DFT results

| crystal | space group | theory | result |
|---|---|---|---|
| Cu7 Si2 | No. 164 | DFT-r2SCAN | Cu 3d PDOS at EF (states/eV/Cu atom) 0.089; Si 3p PDOS at EF (states/eV/Si atom) 0.40 |
| O3 Pd1 Zn1 | No. 148 | DFT-r2SCAN | convex hull distance ΔE_hull 27 meV atom⁻¹; crystal binding energy relative to isolated atoms 3.76 eV atom⁻¹; density 6.89 g cm⁻³ |
| antiperovskite La3AlC | - | DFT-r2SCAN | formation energy per atom -0.3 eV atom⁻¹ |
| Na2LaReN4 | Pmn21 | DFT-r2SCAN | magnitude of e²qQ/h at the La site 30.9 MHz; highest nuclear quadrupole resonance frequency of lanthanum 6.27 MHz; rhenium electric field gradient (Vzz) 13.5 ×10²¹ V/m²; EFG asymmetry parameter η at the Re site 0.68; magnitude of e²qQ/h at the Re site 633 MHz; highest nuclear quadrupole resonance frequency of rhenium 176 MHz |